DFT results

Crystal  Space group  System  Functional  Remark  Result
SrPt3  R-3m  neutral Pt vacancy (site 1 of 3), 36-atom cell, Sr-rich  DFT-r2SCAN  -  energy of formation 1.20 eV
Ba2CN2I2  C2/m  (010) surface, 4.7 Å film  DFT-HSE06  -  mean nearest-neighbour distance 2.243 Å; height difference between the highest and lowest nuclei in the film 3.495 Å; shortest interatomic distance 1.226 Å
tetragonal ordered Hf0.25Zr0.25Ti0.5N  P4/mmm  Ge_{Ti}, substituted fraction x = 1/8  HSE12s  -  average DOS within approximately ±0.4 eV of the Fermi level 0.318 states/eV per atom
triclinic Sn5SiGe6  P1  -  DFT-PBEsol  -  average DOS within approximately ±0.4 eV of the Fermi level 0.116 states/eV per atom
rhombohedral Li2SiTeO6  R3  -  DFT-r2SCAN  -  calculated max. energy gap near E_F 4.383 eV; calculated energy gap between occupied and unoccupied states 4.383 eV
orthorhombic Ag2Te3(010) surface  Immm  film 8.7 angstroms in thickness  MS-PBEl  -  average DOS within approximately ±0.2 eV of the Fermi level 0.291 states/eV per atom
tetragonal Mn4HfAs2(100) surface  P42/mnm  film 10.4 angstroms in thickness  mBEEF  doubtful  work function 4.60 eV
SrMgAuAg  R3m  (11-20) surface, 11.7 Å film  r2SCAN+SOC  -  work function 3.42 eV
Pt3Se4Te2  -  V_{Pt} (q = 0) (next to 3 Se and 3 Te) in a sheet, 27-site supercell, all Δμ = 0 relative to the elemental phases  vdW-DF2  doubtful: it includes the strain energy of another functional's geometry  energy of formation 1.93 eV
tetragonal CuZrSiP  P4/nmm  P_{Si} (q = 0), 32 atoms/cell  DFT-r2SCAN  -  mean radial shift ⟨Δr⟩ of the defect's first neighbours (negative if inward) -0.002 Å; largest displacement magnitude among host-lattice atoms 0.031 Å
tetragonal GaMn2Ge(110) surface  I4mm  film 3.8 angstroms in thickness  DFT-r2SCAN  -  average DOS within approximately ±0.2 eV of the Fermi level 0.395 states/eV per atom; spin polarization ratio near the Fermi energy 18.77 %; maximum site-projected spin moment 4.124 μ_B
tetragonal Nb2BaNaO6  P4/mmm  -  MACE-MPA-0 (machine-learned potential)  -  enthalpy of formation -2.75 eV atom⁻¹
monoclinic Y5Se5S2  C2/m  P_{S}, substituted fraction x = 1/6  DFT-HSE06  -  average DOS within approximately ±0.4 eV of the Fermi level 0.116 states/eV per atom
trigonal PtLaI  P-3m1  -  PET-MAD-S 1.6+D3(BJ) (machine-learned potential)  doubtful: it relaxed to a cell whose proportions differ from the given one's by over 8%  enthalpy of formation -1.58 eV atom⁻¹
trigonal LiRbTeCl6  P312  Rb_{i} (q = 0), 27 atoms/cell  DFT (LDA)  -  total magnetization of the cell 0.997 μ_B; maximum site-projected spin moment 0.110 μ_B
L12 Ni3Ge  Pm-3m  -  LAK  -  average DOS within approximately ±0.4 eV of the Fermi level 0.657 states/eV per atom